HSE gives Pb substituting for In (site 1 of 2) in YScInN3 (space group C2) (1 in 6) (remark: doubtful: a hybrid seldom loses a moment, so this one has probably kept a false state from its start) a computed widest gap near the Fermi level of 1.305 eV, a computed gap between filled and empty levels of 0.000 eV, a net spin moment of the cell of 0.000 μB and a largest spin moment on one atom of 0.000 μB.
HSE predicts that Zn substituting for Ag (Zn$_\text{Ag}$) (site 2 of 2) in Ag$_2$SbAlTe$_4$ (space group I-4) (on 1 of 10 sublattice sites) has a computed widest gap near the Fermi level of 0.827 eV and a largest spin moment on one atom of 0.066 μB.
HISS predicts that neutral antisite Ga on the Al sublattice (Ga$_\text{Al}$) (site 5 of 6) in Al$_6$GaN$_3$P$_4$ (space group R3m) (calculated in a cell of 42 atoms) has a computed widest gap near the Fermi level of 0.492 eV and a computed gap between filled and empty levels of 0.492 eV.
HSE gives Ba2SiSe4 (space group P21/m) a computed widest gap near the Fermi level of 3.319 eV and a computed gap between filled and empty levels of 3.319 eV.
GGA-PBEsol gives a neutral Sc vacancy (V$_\text{Sc}$) (site 2 of 2) in Sc$_2$LuYO$_6$ (space group R3) (calculated in a cell of 40 atoms) a computed widest gap near the Fermi level of 4.158 eV and a computed gap between filled and empty levels of 0.061 eV.
GW (G0W0@r2SCAN) gives Ga substituting for Tl (Ga$_\text{Tl}$) in TlLiSe$_2$ (space group I-42d) (on 1 of 8 sublattice sites) a computed widest gap near the Fermi level of 1.912 eV and a computed gap between filled and empty levels of 1.912 eV.
HSE gives TiAuAl (space group F-43m) a computed widest gap near the Fermi level of 1.067 eV and a computed gap between filled and empty levels of 1.067 eV.
r²SCAN gives Cr substituting for Mn in Na2MnSnSe4 (space group I-4) (1 in 4) a computed widest gap near the Fermi level of 1.201 eV and a computed gap between filled and empty levels of 1.201 eV.
PBE0 gives B substituting for Ga (B$_\text{Ga}$) (next to 3 P and 1 Sb) in Al$_2$Ga$_2$P$_3$Sb (space group Pm) (on 1 of 8 sublattice sites) a computed widest gap near the Fermi level of 1.639 eV and a computed gap between filled and empty levels of 1.639 eV.
r2SCAN-L gives Ce$_2$SeF$_4$ (space group R-3m) a computed widest gap near the Fermi level of 1.655 eV and a computed gap between filled and empty levels of 0.000 eV.
When Y2O3 (Ia-3) is measured, the band gap is 5.6 eV (approximate value). GW (G0W0@HSE06) predicts that cubic yttrium(III) oxide has a computed widest gap near the Fermi level of 6.049 eV and a computed gap between filled and empty levels of 6.049 eV.
HSE gives P substituting for N (P$_\text{N}$) in pyrite-type GeN$_2$ (on 1 of 16 sublattice sites) a computed widest gap near the Fermi level of 2.824 eV and a computed gap between filled and empty levels of 2.824 eV.